Simulation summary

Calculations on ZrSi3O8 (P3) (-0.8% uniaxial strain along [0001]) with DFT (PBE) yield a total energy per atom referenced to zero strain of 0.587 meV/atom and an applied uniaxial stress (σ > 0 for tension) of -1.045 GPa. Calculations on WTaC2 (R-3m) (sheared by +2.25% between the [11-20] and [0001] axes) with PET-MAD-S 1.6 (machine-learned potential) yield a total energy per atom referenced to zero strain of 3.651 meV/atom and a tangential stress of 4.891 GPa. Calculations on MgGeN2 (R3m) (-1.6% (0001) biaxial strain) with WC yield a total energy per atom referenced to zero strain of 6.297 meV/atom and a mean biaxial stress (tension positive) of -5.290 GPa. With PET-OMat-S+D3(BJ) (machine-learned potential), we obtain for InOBr (Pmmn) (+1.5% [010] uniaxial strain) a total energy per atom referenced to zero strain of 1.228 meV/atom and an applied uniaxial stress (σ > 0 for tension) of 1.197 GPa. With CHGNet 0.3.0 (machine-learned potential), we obtain for ordered W0.5Mo0.5 (Cmmm) ((010) plane strained biaxially by +4.5%, remaining dimensions unchanged) a total energy per atom referenced to zero strain of 112.1 meV/atom and a mean biaxial stress (tension positive) of 21.34 GPa. Calculations on ordered Hf0.5Zr0.25Ti0.25O2 (Pm) (-3.6% [001] uniaxial strain) with DFT (PBEsol) yield a total energy per atom referenced to zero strain of 5.537 meV/atom and an applied uniaxial stress (σ > 0 for tension) of -3.842 GPa. Calculations on HfWTi2O8 (Cmmm) (-2% uniaxial strain along [100]) with PET-OMat-S (machine-learned potential) yield a total energy per atom referenced to zero strain of 6.248 meV/atom and an applied uniaxial stress (σ > 0 for tension) of -8.782 GPa. With PET-OMat-S (machine-learned potential), we obtain for trigonal Mg3Sb2 (+0.5% (11-20) biaxial strain) a total energy per atom referenced to zero strain of 0.225 meV/atom and a mean biaxial stress (tension positive) of 0.290 GPa. Calculations on Ga2AlAs3 (P3m1) (+1% uniaxial strain along [11-20]) with DFT (PBEsol) yield a total energy per atom referenced to zero strain of 0.728 meV/atom and an applied uniaxial stress (σ > 0 for tension) of 1.058 GPa. Calculations on PbCuF6 (P-1) (sheared by +2.25% between the [001] and [100] axes) with MACE-MPA-0+D3(BJ) (machine-learned potential) yield a total energy per atom referenced to zero strain of 0.991 meV/atom and a tangential stress of 0.977 GPa. Calculations on CaSn2ZnO4 (I4mm) (+2% biaxial strain in the (001) plane, other dimensions held) with PBE+D3(BJ) (remark: doubtful) yield a total energy per atom referenced to zero strain of 5.446 meV/atom. Calculations on ordered ZnSn0.5Ge0.5O3 (C2/m) (-2% [001] uniaxial strain) with rigid-ion Morse (force field) yield a total energy per atom referenced to zero strain of 3.934 meV/atom and an applied uniaxial stress (σ > 0 for tension) of -5.595 GPa. With RPBE, we obtain for B1 InN (+2.4% (001) biaxial strain) a total energy per atom referenced to zero strain of 10.31 meV/atom and a mean biaxial stress (tension positive) of 4.682 GPa. Calculations on Ti3Ta3Al2C4 (P-3m1) (+1.6% biaxial strain in the (11-20) plane, other dimensions held) with MACE-MPA-0 (machine-learned potential) yield a total energy per atom referenced to zero strain of 8.742 meV/atom and a mean biaxial stress (tension positive) of 6.502 GPa. Calculations on Ni2CoIrSi4 (Pm) (+3% (001) biaxial strain) with GFN1-xTB (tight binding) (remark: doubtful: it relaxed to a cell whose proportions differ from the given one's by over 8%) yield a total energy per atom referenced to zero strain of 14.24 meV/atom and a mean biaxial stress (tension positive) of 5.192 GPa. Calculations on Cd3S2Se (Cm) (-0.75% (100) biaxial strain) with MACE-MPA-0 (machine-learned potential) yield a total energy per atom referenced to zero strain of 0.545 meV/atom and a mean biaxial stress (tension positive) of -0.424 GPa. With rev-vdW-DF2, we obtain for SiC (P-6m2) (+2% strain along the [1-100] axis, no transverse cell relaxation) a total energy per atom referenced to zero strain of 8.704 meV/atom and an applied uniaxial stress (σ > 0 for tension) of 10.02 GPa. With GFN1-xTB (tight binding), we obtain for Ti8C5 (R-3m) ((0001) plane strained biaxially by +1.5%, remaining dimensions unchanged) a total energy per atom referenced to zero strain of 8.378 meV/atom and a mean biaxial stress (tension positive) of 6.886 GPa. With MACE-MPA-0 (machine-learned potential), we obtain for ordered Mg0.5Zn0.5O (C2/m) (-1% [001] uniaxial strain) a total energy per atom referenced to zero strain of 0.721 meV/atom and an applied uniaxial stress (σ > 0 for tension) of -2.339 GPa. Calculations on ordered Mg0.5Zn0.5S0.75Se0.25 (P3m1) (+0.8% (10-10) biaxial strain) with MACE-MPA-0 (machine-learned potential) yield a total energy per atom referenced to zero strain of 0.884 meV/atom and a mean biaxial stress (tension positive) of 0.772 GPa. Calculations on Ru3PbO8 (C2/m) (-3% strain along the [001] axis, no transverse cell relaxation) with GFN1-xTB (tight binding) yield a total energy per atom referenced to zero strain of 6.631 meV/atom and an applied uniaxial stress (σ > 0 for tension) of -5.534 GPa. With PET-MAD-S 1.6 (machine-learned potential), we obtain for beta-Li3PO4 (Pmn21) (+0.75% (100) biaxial strain) a total energy per atom referenced to zero strain of 0.494 meV/atom and a mean biaxial stress (tension positive) of 1.073 GPa. Calculations on ordered Na0.5Li0.5NbO3 (R3) (-3.6% (0001) biaxial strain) with DFT (PBEsol) yield a total energy per atom referenced to zero strain of 21.76 meV/atom and a mean biaxial stress (tension positive) of -8.651 GPa. Calculations on ordered Ge0.5Si0.5O2 (C2) ((001) plane strained biaxially by +1.6%, remaining dimensions unchanged) with DFT-LDA yield a total energy per atom referenced to zero strain of 0.974 meV/atom and a mean biaxial stress (tension positive) of 1.015 GPa.